Calculated properties

Task: estimate the DFT-PBEsol result for Pd₈W in I4/mmm.
Answer: bulk modulus K 223 GPa

Task: estimate the DFT-r2SCAN result for Pd₄LaSi in Cmmm (remark: doubtful: it includes the strain energy of another functional's geometry).
Answer: ΔE_f -0.84 eV atom⁻¹

Task: estimate the optB88-vdW result for O in R-3m (at 1.5 GPa).
Answer: average volume per atom 13.1 Å³ per atom

Q: What does MACE-MPA-0 (machine-learned potential) give for La2NiCuSi4 in Amm2 (+1.2% biaxial strain in the (001) plane)?
A: The average volume per atom is 18.8 Å³ per atom.

Task: estimate the DFT-PBEsol result for Ni3Pt4Cu in P4/mmm (at 2.5 GPa).
Answer: average volume per atom 12.8 Å³ per atom

Q: What does PET-OMAD-S+D3(BJ) (machine-learned potential) give for C₆H₉N₃S₂ in P2₁ ((001) biaxial strain, ε = +3%)?
A: The average volume per atom is 11.5 Å³ per atom.

Q: What does rMS-RPBEl give for Al₂TiBi₃O₉ in P3̄m1 (remark: doubtful: it includes the strain energy of another functional's geometry)?
A: The ΔE_f is -1.81 eV atom⁻¹.

Q: What does DFT-HSE06 give for ZnAuNi₂ in P4/mmm (under 7.5 GPa pressure) (remark: doubtful: the cell isn't fully relaxed)?
A: The computed band-gap energy is 0.00 eV.